RPBE//rev-vdW-DF2 run on the reaction Ti(C2H5)(CH3)Cl2* + H* → Ti(CH3)Cl2* + C2H6* on Al-terminated γ-TiAl(110) (remark: a much lower path may exist) finished: activation barrier from the separately adsorbed reactants = 1.17 eV
LAK on r2SCAN geometries run on InGaZnO4 (amorphous, quench rate = 270 K/ps), O atom (bonded to 2 In and 2 Zn; 3.89 Å from the defect) at an O vacancy holding two H (charge +2; as one H on metal and a hydroxyl; the missing O was bonded to 2 Ga and 1 Zn; nearest metals Ga at 1.8 Å, Zn at 1.9 Å, Ga at 2.4 Å, In at 2.8 Å and Zn at 3.6 Å) (remark: such values missed their lab check; a learned potential made the glass; includes a lasting rearrangement of the glass) finished: quadrupole coupling C_Q of ¹⁷O = -2.93 MHz
one-shot HSE06 on r2SCAN+rVV10 orbitals and geometries run on free-standing wurtzite (P6_3mc) ZnO(10-10) slab with 6 cation layers, 2×1 supercell, 5 H2O adsorbed on each surface per 34 Å² cell (remark: not checked against measurements; some molecules are loosely bound and turn easily; sensitive to the arrangement of H; the k-mesh can miss a band edge) finished: electron affinity (from the bulk band edge, mean of both faces) = 4.80 eV
PBEsol run on SrTiO3-based perovskite alloy with 1 La on the Sr sublattice and 1 Al on the Ti sublattice per 4 formula units, most energetically favorable configuration examined, (111) film with -2% biaxial misfit strain, symmetry P1 (remark: not checked against measurements; for one orientation of the dopants) finished: strain energy relative to the stress-free cell = 56.5 meV per formula unit, mean in-plane stress (positive if tensile) = -8.1 GPa
HSE06 (partly with r2SCAN force constants) + T-matrix and Boltzmann transport run on beta-Ga2O3 in C2/m, Ni on Ga's site, octahedral Ga site, charge -1, 2 unpaired electrons, no free-carrier scattering, 1e20 defects/cm³, averaged over directions (remark: the same calculation in r2SCAN missed its lab check on dopants that give free carriers; the defect's scattering is probably a little low; leaves out scattering by the defect's spin or reorientation) finished: lattice thermal conductivity at 200 K = 26.3 W/(m K), lattice thermal conductivity at 400 K = 11.4 W/(m K), lattice thermal conductivity at 600 K = 7.44 W/(m K)
PBEsol ΔSCF on r2SCAN+rVV10 geometries run on pristine RuAl(110), C atom (bonded to 2 C and N) of intact adsorbed aniline, surface coverage 1.00 nm⁻² (remark: not checked against measurements) finished: core-level C 1s binding-energy shift (relative to C bonded to N and 2 C in gaseous aniline, after adding the adsorbate-free surface's work function) = -1.21 eV
r2SCAN-D4/SMD//B3LYP-D4 run on the aqueous cleavage of the Si-O bond of Si(OH)3-OSi(OH)3 (a cluster model of SiO2) by water (helped by H2SO4), 3 further explicit waters, etchant at 1 mol/L, its parts already together, an alternative to the lowest path found, associative path (remark: this method missed its lab check) finished: Gibbs energy barrier at 25 °C (largest rise from the reactants or any minimum reached first) = 72.4 kJ/mol
RPBE + defect scattering theory run on Al3Lu in Pm-3m, Lu-site Cl (Cl_Lu) (remark: not checked against measurements) finished: residual resistivity in the dilute limit = 11.5 μΩ cm per at.%
LDA run on a (001) superlattice of perovskite SrTiO3 and BaTiO3, 1 and 1 cation planes in turn, stress-free (remark: not checked against measurements) finished: energy relative to 0.5 perovskite SrTiO3 + 0.5 perovskite BaTiO3 = 10.4 meV per formula unit
r2SCAN + defect scattering theory run on Mo3Al in Pm-3n, off-center O on the Al site (remark: not checked against measurements) finished: residual resistivity in the dilute limit = 30.9 μΩ cm per at.%
LAK + Boltzmann transport with a constant mean free path run on La3MgBi5 in P63/mcm, r2SCAN-optimized geometry (remark: not checked against measurements; without dispersion, so weakly bound layers or chains may lie too far apart) finished: transverse orbital magnetoresistance Δρ/ρ (averaged over three axes, with field times mean free path at 100 T nm) = 6.5 %, transverse orbital magnetoresistance Δρ/ρ (averaged over three axes, with field times mean free path at 1000 T nm) = 97 %, longitudinal orbital magnetoresistance Δρ/ρ (averaged over three axes, with field times mean free path at 100 T nm) = 2.7 %, longitudinal orbital magnetoresistance Δρ/ρ (averaged over three axes, with field times mean free path at 1000 T nm) = 28 %
r2SCAN+rVV10 run on isolated slab with 6 metal-atom layers built from bulk P21/c Hf0.5Zr0.5O2 in the (001) orientation, Hf and Zr alternate layer by layer, nitrogen incorporated on each face as 1 × (2 N for 3 O) per 27 Å² (remark: not checked against measurements) finished: spacing between cation layers 1 and 2 (counted from the face with the higher vacuum level) = 2.509 Å, spacing between cation layers 2 and 3 (counted from the face with the higher vacuum level) = 2.613 Å, spacing between cation layers 3 and 4 (counted from the face with the higher vacuum level) = 2.626 Å, spacing between cation layers 4 and 5 (counted from the face with the higher vacuum level) = 2.613 Å, spacing between cation layers 5 and 6 (counted from the face with the higher vacuum level) = 2.421 Å
transition-state theory on optB88-vdW//r2SCAN+rVV10 run on clean Ru(0001) surface, reaction Ta(NMe2)5 → C10H29N5Ta* + H* (by C-H scission; Ta(NMe2)5 = pentakis(dimethylamido)tantalum) at a full inhibitor layer of acetic acid (bound by AcOH → C2H3O2* + ½ H2; 7.6 per nm²), 10 Pa gas pressure, 1.57 nm² cell (remark: not checked against measurements; from a constrained structure, not a true saddle; the inhibitors move aside, over an unknown barrier; with estimated vibrations) finished: Arrhenius activation energy of the reaction from the adsorbed state (250 °C) = 4.92 eV, log10 of the rate constant of the reaction from the adsorbed state in s⁻¹ (250 °C) = -37.8, log10 of the reaction probability per collision (250 °C) = -50.4
HSE06 run on 4H-carborundum, Ni interstitial (Ni_i), 4H polytype, charge +1, spin 1/2, about Cs symmetry, nucleus: Si with 4 C at 1.85 to 1.89 Å, 3.74 Å from the atom with the most spin finished: net spin on the atom (in its Voronoi cell) = 0.004 electrons, net s spin on the atom (in its PAW sphere) = -0.001 electrons, net p spin on the atom (in its PAW sphere) = -0.003 electrons, net d spin on the atom (in its PAW sphere) = 0.004 electrons
PBEsol run on B-substituted wurtzite AlN (16.7% cation-site substitution), (0001) film, equibiaxial strain 0%, one SQS realization (Al40B8N48), single polarization domain (remark: the same calculation in r2SCAN+rVV10 missed its lab check) finished: piezoelectric constant d33,f of a clamped film (along its normal) = 3.61 pm/V
ωB97M-V//ωB97X-D3(BJ) run on reaction Mo(CO)(PF3)⁺(g) → Mo(PF3)⁺(g) + CO(g) (remark: not checked against measurements; a ground state's spin is unsure) finished: dissociation energy at 0 K = 1.05 eV